formula, space group, theory, remark, formation energy [eV atom⁻¹], measured
1T-CrTe2, -, MACE-MPA-0 (machine-learned potential), doubtful: it includes the strain energy of another functional's geometry, -0.21, -
Sn2BiTaO6 (tin bismuth tantalum oxide), Pmm2, rev-vdW-DF2, -, -1.83, -
Ag2TaNbO6, R-3, SevenNet-l3i5 (machine-learned potential), -, -1.87, -
Hg8SSe3Te4, C2/m, GGA-PBEsol, -, -0.07, -
Li2TaNbS6 (lithium tantalum niobium sulfide), R3, RPBE, doubtful: it includes the strain energy of another functional's geometry, -0.97, -
Ba6V5PtO18 (barium vanadium platinum oxide), P1, PBE+U, -, -2.74, -
Ba3Co2Ge4O14, C2, PBE+U, -, -2.33, -
CaMnSe3, I4/m, GGA-PBE, not the ground state, -0.89, -
Sr2VNbO6 (strontium vanadium niobium oxide), P4/mmm, GGA-PBE, -, -2.81, -
WVS4, R3m, PBE+D3(BJ), -, -0.97, -
CdZnV2O7 (cadmium zinc vanadium oxide), C2, DFT-LDA, -, -2.24, -
Ga2Al3Sb4As, R3m, GGA-PBEsol, doubtful: it includes the strain energy of another functional's geometry, -0.16, -
Sn2Re2S7Se, P3m1, PBE+D3(BJ), -, -0.22, -
KInS2 (potassium indium sulfide), R-3m, r²SCAN, -, -1.13, -
AgAlGe (silver aluminum germanide), F-43m, GGA-PBEsol, -, 0.11, -
Pt-Ag compound PtAg3, Pm-3m, vdW-DF2, -, -0.03, -
In2STe2, R3m, PBE+D3(BJ), -, -0.34, -
RuIrGeSi, P21, r²SCAN+rVV10, doubtful: it includes the strain energy of another functional's geometry, -0.38, -
LaAlGe (lanthanum aluminum germanide), I41md, PET-OMat-S (machine-learned potential), -, -0.71, -
SiP, C2/m, PET-MAD-S 1.6 (machine-learned potential), doubtful: it includes the strain energy of another functional's geometry, -0.17, "SiP (Cmc21): formation enthalpy -62 kJ/mol (298 K, relative to white phosphorus)"
K3LaI6 (potassium lanthanum iodide), Fm-3m, r²SCAN, -, -1.76, -
Sn4Se3S5, Cm, PET-OMAD-S+D3(BJ) (machine-learned potential), -, -0.50, -
Hf3TiO8 (hafnium titanium oxide), Pmm2, GGA-PBE, -, -3.35, -
InGaTe2 (indium gallium telluride), P-6m2, DFT-LDA, doubtful: it includes the strain energy of another functional's geometry, -0.27, -
CuGaSe2 (copper gallium selenide), P63/mmc, DFT-LDA, -, -0.17, "CuGaSe2 (I-42d): formation enthalpy -316.6 kJ/mol, or -0.8203 eV/atom"
Ga2SbI, P-6m2, rev-vdW-DF2, -, -0.11, -
PbTe (lead telluride), P63/mmc, MACE-MPA-0 (machine-learned potential), -, -0.34, "PbTe (B1, Fm-3m): formation enthalpy -73.2 kJ/mol (298 K)"
tetragonal WO3, P4/nmm, GGA-PBE, -, -2.16, WO3 (P21/c): formation enthalpy -200 kcal/mol
MoSi3C4, P3m1, GGA-PBEsol, -, 0.04, -
AsSbSTe2, R3m, PBE+D3(BJ), -, -0.15, -
Ir4GeSi3, R3, PET-OMat-S (machine-learned potential), -, -0.46, -
Zn2Ge (zinc germanide), Fd-3m, r²SCAN, doubtful: it includes the strain energy of another functional's geometry, 0.27, -